Simulation summary

## Si(100)-(2×1):H with one H bonded to each Si of every dimer, band of the bend of SiH bonded to three Si (4 modes per cell) at the reacting site after the step Si-H* + Si(nPr)Cl3 → Si-Si(nPr)Cl2* + HCl, 1.2 nm² cell
PBEsol results
remark: not checked against measurements; the product may have lower forms
infrared intensity (per cell, field normal to the surface): 0.2 km/mol

## α-cristobalite SiO$_2$(101) surface with 4.9 single silanol groups per nm², band of the O-H stretch of weakly hydrogen-bonded OH bonded to Si (2 modes per cell) at the reacting site before the step O-H* + SiMe2(NMe2)2 → O-SiMe2(NMe2)* + HNMe2, 1.6 nm² cell
r2SCAN+rVV10 results
remark: not checked against measurements
infrared intensity (per cell, field normal to the surface): 35 km/mol

## bare β-Si3N4(0001), band of the symmetric C-H stretch of CH3 bonded to N (3 modes per cell) at the reacting site after the step Hf(NEtMe)4 → Hf(NEtMe)3* + NEtMe*, 1.5 nm² cell
PBEsol results
remark: not checked against measurements; the product may have lower forms
infrared intensity (per cell, field normal to the surface): 63 km/mol

## hydroxylated monoclinic HfO2(-111), with 2.3 terminal OH and 2.3 bridging OH per nm², band of the Hf-O stretch of OH bonded to Hf (mixed with the torsion of OH bonded to Hf; one mode per cell) at the reacting site before the step OH* + EtSH → SEt* + H2O, 1.3 nm² cell
PBEsol results
remark: not checked against measurements
infrared intensity (per cell, field normal to the surface): 31 km/mol